{"compound": "Si(110) surface with each topmost Si atom bonded to one F atom", "system": "etch step H(g) → H (on the site's own Si), with the surface's Si-Si parted (the first reaction of H• near the Si-Si back bond of (*Si)(*SiF)SiF2; once the site has reacted with 1 F2), 1.25 nm² cell", "method": "r2SCAN+rVV10", "length of the new Si-H bond in the product [Å]": 1.47}
{"compound": "F/Si0.5Ge0.5(100)-(2×1) at a coverage of one F on each dimer atom", "system": "etch step H(g) → H (on the site's neighbour Si), with the surface's Si-Si parted (the first reaction of H• near the Ge-Si back bond of (*Ge)(*Si)(*SiF)GeF), near the site: one Si that starts bonded to Si at 2.34, Si at 2.37, Si at 2.37 and Ge at 2.40 Å, 1.22 nm² cell", "method": "r2SCAN+rVV10", "remark": "one random arrangement of the alloy", "length of the new Si-H bond in the product [Å]": 1.51}